crystal & space group & system & theory & remark & perpendicular offset Δz of N above the highest-lying atom of the film [Å] & shortest N–Ru adsorbate–substrate distance [Å] & shortest N–Al adsorbate–substrate distance [Å] \\
\hline
RuAl & Pm$\bar{3}$m & suspended (100)-oriented film, 0.75 nm in thickness,, ordered array of 5.6 nitrogen adatoms per nm² on the upper face of 5 atomic layers ending in aluminum on both sides & DFT-r2SCAN & the adsorbed layer is unstable against desorbing as molecules & 0.56 & 2.17 & 2.18 \\